compound  space group  system  functional  remark  result
Ca4PBr5  C2/m  -  MACE-MPA-0 (machine-learned potential)  -  bulk modulus B0 18 GPa
NbO  Pm-3m  Si substituting for Nb, 1 in 12  DFT-HSE06  doubtful  energy of substitution 2.79 eV
NiTeS2  R-3m  neutral S vacancy, 28-atom cell  DFT (LDA)  -  density of states within about 0.4 eV of the Fermi energy 0.589 states/eV per atom
Ag7Cu2  P-1  -  MACE-MPA-0 (machine-learned potential)  doubtful: it relaxed to a cell whose proportions differ from the given one's by over 8%  volume 16.8 Å3/atom
Ti2PdN  P63/mmc  neutral Ti vacancy, 32-atom cell, from the pure elements  DFT-r2SCAN  -  ΔEf 2.96 eV
Y2AgAl8  Cmmm  Zn substituting for Al (site 2 of 3), 1 in 24  DFT-r2SCAN  -  a-axis length 6.107 Å; b lattice parameter 6.108 Å; cell parameter along the c axis 11.18 Å; average bond length at the dopant site (12 nearest neighbors) 3.007 Å; change in cell volume per atom -0.215 %
InGa3N2Sb2  R3m  (11-20) slab, 9.5 Å film  DFT-r2SCAN  -  electron affinity 4.35 eV
InGa2AlP4  P3m1  (11-20) slab, 5.9 Å film  DFT-HSE06  -  ionisation energy 6.10 eV
Zr2PtSi2  Immm  (100) slab, 3.8 Å film  HSE12  doubtful  density of states within about 0.2 eV of the Fermi energy 0.647 states/eV per atom
RaO  P63/mmc  (11-20) slab, 15.5 Å film  DFT-HSE06  -  theoretical electronic band gap 1.86 eV
TlCrBF6  P1  -  DFT-PBEsol  -  cell parameter along the c axis 6.812 Å; crystal density 4.002 g/cm³; average distance from each atom to its closest neighbor 1.679 Å; average nearest-neighbor distance around Tl (CN = 2) 2.560 Å
La2Ir2Pt2P3  I-4m2  (100) surface, 6.1 Å film  r2SCAN+SOC  -  density of states within about 0.2 eV of the Fermi energy 0.551 states/eV per atom
rhombohedral BaBiO3  -  (10-10) slab, 7.1 Å film  vdW-DF3-opt2  -  ionisation energy 5.25 eV
Ta2RuPt  C2/m  -  DFT-r2SCAN  -  volume 16.1 Å3/atom
BaSi2  P4332  Ga substituting for Si, 1 in 16  DFT-HSE06  doubtful  energy of substitution 0.04 eV
Pd3Si4  C2/m  -  DFT-HSE06  -  density of states within about 0.4 eV of the Fermi energy 0.259 states/eV per atom
Ca2PbBr6  P-31m  (10-11) slab, 9.0 Å film  PBEsol+D3(BJ)  -  ionisation energy 6.94 eV
Sc6Ru5Co  Immm  (001) slab, 13.4 Å film  HISS  -  density of states within about 0.2 eV of the Fermi energy 0.386 states/eV per atom
Rb2LiCrI6  -  slab cut parallel to the (10-10) plane, about 14 Å thick (on the ordered crystal's own axes), with Br for the outermost I  DFT-HSE06  -  ionisation energy 5.78 eV
MoNbSe4  Pmma  -  BEEF-vdW  -  ΔHf -0.72 eV atom⁻¹
Mo2MnCr2Fe  C2/m  -  DFT-r2SCAN  doubtful: the cells may be in different spin or electronic states, so their differences needn't come from the stated change  mixing energy relative to Mo2Cr3Fe and Mo2Mn3Fe in the R-3m structure 11.61 meV/atom
HfCoAl2  P4/mmm  neutral Co interstitial, 32-atom cell  r2SCAN+rVV10  doubtful  M_tot per cell 6.755 μ_B
AgPbSeF  P4/nmm  -  DFT-PBEsol  -  volume 19.6 Å3/atom
FeIr5In4  P4/mmm  (110) slab, 8.5 Å film  DFT-PBEsol  -  density of states within about 0.2 eV of the Fermi energy 0.814 states/eV per atom; spin polarization near EF -5.10 %; largest local spin magnetic moment μ_spin 3.019 μ_B